First-principles data

Task: estimate the r²SCAN+U result for VAlMnO4 (space group Imma).
Answer: maximum local magnetic moment 4.02 Bohr magnetons, saturation magnetization 0.00 T and energy advantage of parallel spin alignment over the best alternative arrangement -22.8 meV per magnetic atom

Task: estimate the r2SCAN meta-GGA result for IrGaBiO6 (space group P312).
Answer: maximum local magnetic moment 0.99 Bohr magnetons, saturation magnetization 0.00 T and energy advantage of parallel spin alignment over the best alternative arrangement -90.5 meV per magnetic atom